Computed values

[RPBE-D3//r²SCAN+rVV10] WF6-adsorbed hydroxylated m-HfO2 (-111) surface, 2.3 bridging and 2.3 terminal OH groups/nm², associative (non-dissociative) adsorption at 0.76 nm⁻² (remark: not checked against measurements): adsorption energy E_ads (negative = exothermic) = -1.28 eV
[CCSD(T)-corrected RPA+rSE//r²SCAN+rVV10] acetylacetone (enol) adsorbed on β-Si3N4(0001) with 6.0 F and 6.0 NH per nm², associative (non-dissociative) adsorption at 0.67 nm⁻² (remark: not checked against measurements): adsorption energy E_ads (negative = exothermic) = -0.55 eV
[RPA+rSE@PBEsol//r²SCAN+rVV10] AlMe2Cl adsorbed on amorphous Al2O3 with 7.2 OH per nm², associative (non-dissociative) adsorption at 0.90 nm⁻² (remark: not checked against measurements; one small patch, and a learned potential made the glass; counts from the monomer, though the vapour can be largely dimers; the surface is metastable, as it has a lower form; a bond of the surface opens): adsorption energy E_ads (negative = exothermic) = -2.13 eV
[RPA@PBEsol//r²SCAN+rVV10] MoF6 on TiN(111) with the next N layer replaced by a full layer of O, associative (non-dissociative) adsorption at 1.08 nm⁻² (remark: not checked against measurements; an idealized termination; a bond of the surface opens): adsorption energy E_ads (negative = exothermic) = -1.51 eV